At the optB88-vdW//rev-vdW-DF2 level, the reaction dmap* → CH3CHCH2N(CH3)CH3* + O* on Al/Cu-terminated θ-CuAl2(101) (dmap: 1-dimethylamino-2-propoxide) (remark: not checked against measurements) shows a reaction energy for separately adsorbed reactants and products of -0.81 eV.
At the PBEsol on rescaled r2SCAN geometries level, cleavage fracture on (0001) planes in AlN [P63mc] (wurtzite structure, cut between atomic planes 1.90 Å apart, with Al outermost on one side and N on the other) (remark: not checked against measurements) shows a critical stress σc for rigid cleavage, estimated at the r²SCAN peak-stress opening of 48.2 GPa.
At the PBEsol + Landauer transport level, Ti-for-Si substitution at the (111) twin boundary of MnP-structure NiSi (2.63 solute atoms per nm²) (remark: the same calculation in r2SCAN missed its lab check on pure metals' clean boundaries; the solute changed the boundary's structure; may not be converged) shows an impurity-induced excess boundary resistance (resistance × area) of 0.46 fΩ m², a specific resistance (resistance × area) of 1.93 fΩ m², an average electron reflection coefficient of 54.6 % and a Landauer–Büttiker conductance per unit area of 0.2822 ×10¹⁵ S/m².
At the r2SCAN meta-GGA level, an O atom (bonded to 1 In, 1 Ga and 1 Zn; 3.65 Å from the defect) at an O vacancy holding one H (charge -1; as H on metal; the missing O was bonded to 2 In and 2 Zn; nearest metals In at 1.7 Å, In at 2.1 Å, Zn at 2.3 Å, Zn at 2.3 Å and In at 3.2 Å) in amorphous 4:2:3 indium-gallium-zinc oxide (remark: such values missed their lab check; a learned potential made the glass; metals trap two of the electrons, and in HSE06 such forms are almost never as stable as charge +1) shows a C_Q (e²qQ/h) of ¹⁷O of 3.90 MHz and an electric field gradient asymmetry parameter of 0.45.
At the HSE06 hybrid DFT level, a Br-for-F substitution in orthorhombic YF3 (on the 4c site with 3 Y + 8 F neighbours at a mean 2.63 Å) shows a nearest-neighbour Br–Y distance, charge state -4 of 2.69 Å and an off-center displacement of Br (charge state -4) of 0.36 Å.
According to HSE06 hybrid DFT, the O-site F dopant in a-In2O3 (at an O site originally bonded to In at 2.15 Å, In at 2.17 Å, In at 2.20 Å, In at 2.33 Å) (remark: a learned potential made the glass; not checked against measurements; one site in one model) has a Fermi level, counted upwards from the conduction band minimum, at which the ion takes two electrons and parts into a neutral O vacancy and a distant ion (charge +1) of 0.90 eV.
At the HSE06 ΔSCF on r2SCAN geometries level, an In atom (neighbours O at 2.01, 2.02, 2.12, 2.33 and 2.43 Å; nearest metal In at 3.14 Å; 3.89 Å from the defect) at interstitial H (charge +1; as a hydroxyl; nearest metals Ga at 2.3 Å, Ga at 2.6 Å, In at 2.8 Å, Zn at 2.9 Å and In at 3.0 Å) in a-InGaZnO4 model prepared by cooling at 3 K/ps (remark: not checked against measurements; a learned potential made the glass; includes a lasting rearrangement of the glass; without the cell's charged background, about 0.2 eV higher per unit of positive charge) shows an EB(In 3d) − ⟨EB(In 3d, defect-free film)⟩ of -0.06 eV.
At the RPBE on r2SCAN geometries level, substitutional palladium on an tungsten site in a-Ta40W35Si25 (mean over sites) (remark: not checked against measurements; a learned potential made the glass; only 1 site gave a value; sites were chosen for an easy hop of the host's atom) shows an impurity–vacancy binding energy with a neighboring V_W (positive values mean attraction) of 0.23 eV, a vacancy exchange barrier with a neighboring W vacancy of 2.02 eV and a relative activation energy for vacancy hopping vs W (barrier difference less binding) of -0.80 eV.
At the PBE0-D3(BJ)/SMD//B3LYP-D4 level, the aqueous cleavage of the Hf-N bond of HfF3-NHHf(OH)3 (a cluster model of the oxidised surface of a nitride of Hf) by water (3 further explicit waters, in pure water, hydrolysis) (remark: this method missed its lab check; the metal has fewer neighbors than in many solids, so may react far more easily than its film; the metal may hold too few waters; ωB97M-V's barriers on metals are below measured ones; forms with a further bridge, which can be much lower, were left out) shows a ΔG‡ at 25 °C (maximum rise in G from the reactants or any prior minimum) of 56.1 kJ/mol and a log10 of the Eyring rate constant per bond (s⁻¹) in pure water at 25 °C of 3.0.
According to rev-vdW-DF2, CH3/PF3-covered δ-Ni2Si(100) (b < a < c, Ni-terminated, 2.9 PF3/nm²) (1.05 nm² cell) has a net charge of the adsorbed species by Bader analysis of -0.54 e, a work function change upon adsorption, ΔΦ of -0.14 eV and a highest harmonic wavenumber of the adsorbate of 3033 cm^-1.
At the RPBE//rev-vdW-DF2 level, the reaction Ru(cymene)(chd)* → Ru(chd)* + cymene* on Ru(10-11) (chd: 1,3-cyclohexadiene, cymene: p-cymene) (remark: the program warned about an electronic state; the path may rise further; only an estimate, as no saddle converged; the reactant is unbound in this method, so this means little) shows an activation barrier relative to the adsorbed reactant of 1.03 eV.
According to optB88-vdW//rev-vdW-DF2, the reaction Mo(CO)6(g) + 4 Si2Cl6(g) → MoSi2(s) + 6 SiCl4(g) + 6 CO(g) (remark: this method missed its lab check, putting depositions too far uphill) has a ZPE-uncorrected reaction energy (electronic energies only) of 3.79 eV, a reaction free energy ΔG(T = 200 °C, pi = 1 bar for each gas) of -0.98 eV, a reaction free energy ΔG(T = 300 °C, pi = 1 bar for each gas) of -1.88 eV and a reaction free energy ΔG(T = 400 °C, pi = 1 bar for each gas) of -2.75 eV.
At the r2SCAN+rVV10 level, SiH2(NHtBu)2 adsorbed on bare In0.5Ga0.5As(110) (coverage 0.51 per nm², intact) (remark: the alloy is an ordered stand-in) shows a net charge of the adsorbed species by Bader partitioning of 0.05 e and a ΔE_vac on adsorption of -0.69 eV.
At the transition-state theory on HSE06-D3(BJ)//r2SCAN+rVV10 with a ωB97M-V cluster correction level, the etch step (*Ge)2(*GeCl)GeCl + H2O(g) → (*Ge)2GeCl(OH) + *GeHCl (H2O breaking the Ge-Ge dimer bond) on (2×1)-reconstructed Ge(100) surface with each dimer atom capped by a single Cl (1.28 nm² cell) (remark: r2SCAN+rVV10 missed its lab check on barriers) shows a log10(k/s⁻¹) for barrier crossing from the adsorbed state at 25 °C of -11.6, a log10(k/s⁻¹) for barrier crossing from the adsorbed state at 250 °C of -1.5 and a log10(k/s⁻¹) for barrier crossing from the adsorbed state at 600 °C of 3.9.
At the r2SCAN+rVV10 level, a (110) superlattice of perovskite BaTiO3 and BaZrO3 (1 and 1 cation planes in turn, stress-free, space group P4mm) (remark: not checked against measurements) shows a relative contribution of O orbitals to the VB edge of 0.99, a Ti character of the CBM of 0.74 and a Zr character of the CBM of 0.21.
At the r2SCAN ΔSCF level, a Ca-for-Al substitution complexed with a Cl-for-O substitution in sapphire (Al2O3) (charge 0, atom: Cl with 3 Al at 2.13 to 2.24 Å, 1 Ca at 2.49 Å and 5 O at 2.70 to 2.73 Å, part of the defect) (remark: such values missed their lab check, which had only other elements) shows a Cl 2p binding energy minus that of chlorine substituting for oxygen in charge state +1 of -0.82 eV, an initial-state contribution to the Cl 2p core-level shift relative to substitutional Cl on the O site in charge state +1 of -0.85 eV and a core-hole screening contribution to the Cl 2p binding-energy shift with respect to substitutional Cl_O with charge +1 of 0.03 eV.